Calculated properties

crystal	symmetry	method	result
Nb2N	Pnnm	DFT-r2SCAN	L* value 77; a* -1; b* coordinate in CIELAB colour space 2; chroma C* 2
Cs2SnTe3O12	R-3m	DFT-HSE06	calculated band gap 2.62 eV
Ti2Te3Se	Pm	r²SCAN+rVV10	shear elastic modulus 20.3 GPa; Young's modulus (Y) 49.6 GPa; Poisson's ratio (μ) 0.22; theoretical density 5.88 g/cm³; bulk modulus −V(∂P/∂V) 26.1 GPa; Ranganathan–Ostoja-Starzewski anisotropy index 1.8
F8HgNa2Pb	P2/m	DFT-r2SCAN	V/N 15.5 Å³ per atom